Sc2SrS4 [No. 97], with the lattice vectors of SrAl2S4 / DD-r2SCANH / calculated Eg (direct): 2.946 eV
Zn4CdS2Se3 [No. 44], biaxial ε∥ = -2%, (100) plane / revTPSS / calculated Eg (direct): 1.412 eV
Cd4GeSiO8 [No. 10], biaxial ε∥ = +1.6%, (010) plane / evGW0@r2SCAN / calculated Eg (direct): 1.939 eV
Mg2In2O5 [P63/mmc] / LDA / calculated Eg (direct): 1.670 eV
ordered Ba0.25Ca0.75Te [No. 65] / mBJ / calculated Eg (direct): 2.123 eV
half-Heusler TiPtGe [F-43m], +2.4% biaxial strain in the (110) plane, other dimensions held / TASK / calculated Eg (direct): 1.919 eV
C14H24Sn2 [No. 12], with the lattice vectors of C14H24Ge2 / HISS / calculated Eg (direct): 6.065 eV / hole conductivity effective mass (directional harmonic mean): 2.303 mₑ
Al3GaIn3P7 [No. 160], biaxial ε∥ = +1%, (0001) plane / r2SCAN-L / calculated Eg (direct): 1.270 eV
In3GaP2Sb2 [Cm] / M06-SX / calculated Eg (direct): 0.346 eV
Zn2LaBiO6 [R-3], +5.4% shear strain between [11-20] and [1-100] / HSE06 / calculated Eg (direct): 3.379 eV / E(ε) − E(0): 7.834 meV/atom / shear stress τ: 3.272 GPa
Ba2LuBiO6 [R-3] / HSE06 / calculated Eg (direct): 3.700 eV
AlKSTe [No. 24], with the lattice vectors of AgAlSTe / M11 / calculated Eg (direct): 7.622 eV
C8H10ClN3O [No. 2], under 1 GPa / DD-RSH-CAM / calculated Eg (direct): 5.169 eV
Y2Sc3Ga2N7 [I4mm] / r²SCAN / calculated Eg (direct): 0.489 eV
Cs2GeClBr5 [No. 107] / HSE06 / calculated Eg (direct): 2.300 eV
ordered AlTe0.5Se0.5 [No. 187], with the lattice vectors of Ga2TeSe / HSEsol / calculated Eg (direct): 1.699 eV
In6Te2Se3S [No. 156] / PBEsol+D3(BJ) (remark: doubtful: the gap is so narrow that the bands may be crossed or inverted) / calculated Eg (direct): 0.172 eV
AlScY2O6 [No. 12] / GGA-PBEsol / calculated Eg (direct): 4.246 eV
SiCl4 [I-43m] / M06-2X / calculated Eg (direct): 10.33 eV / median optical transition energy E_med: 15.27 eV
ZnHgMgTe3 [No. 44] / HSE06 / calculated Eg (direct): 1.495 eV
Hg3Mg2BaO6 [No. 12] / GW (G0W0 from PBE) / calculated Eg (direct): 3.296 eV
CuK5P2 [No. 166] / HSE06 / calculated Eg (direct): 1.780 eV
SiP2O6F2 [No. 147], biaxial ε∥ = +0.75%, (0001) plane / PBE0 / calculated Eg (direct): 9.456 eV
La2CCl2 [No. 164] / HSE06+D3(BJ) / calculated Eg (direct): 1.049 eV / hole conductivity effective mass (directional harmonic mean): 1.963 mₑ